{"formula": "InGaPAs", "sg": "P2221", "xc": "BLYP", "calculated electronic band gap [eV]": 0.00}